formula, symmetry, system, functional, remark, result
SrMg₂PtSi, I4mm, "silver dopant on a platinum site (Ag_Pt), sublattice concentration 1/5", HSE03, -, DOS within ~0.4 eV of EF 0.343 states/eV per atom
Sr2Au4InSn3, P-4m2, "Mg substituting for In, 1 in 4", HSE12, -, DOS within ~0.4 eV of EF 0.312 states/eV per atom
HfMoGe, P31m, "neutral Hf-on-Mo antisite, 27-atom cell", DFT (PBEsol), -, DOS within ~0.4 eV of EF 0.784 states/eV per atom
CrMnAl₂(110) surface, P4mm, d_slab = 4.1 Å, HSE06 hybrid DFT, -, total magnetic moment per atom 2.0 Bohr magnetons per atom
delta-molybdenum mononitride, P6₃mc, "palladium dopant on a molybdenum site (Pd_Mo) (site 1 of 2), sublattice concentration 1/16", PET-OMAD-S (machine-learned potential), -, energy of substitution 3.5 eV
zinc tetracyanoborate, P-3m1, -, r2SCAN+D3(BJ), -, volume per atom 15 Å3/atom
Sb₂Te₅, C2/m, -, MS-PBEl, doubtful: it includes the strain energy of another functional's geometry, formation enthalpy 0.0 eV/atom
Ga₃NPAs, P3m1, "neutral hydrogen in an interstitial position (Hᵢ), 48-atom simulation cell", r2SCAN+D3(BJ)-ATM, "doubtful: the moment doesn't fit the electron count, so bands are partly filled on this k-mesh", net spin magnetisation per cell 0.556 μ_B; max. atomic spin moment ms 0.037 μ_B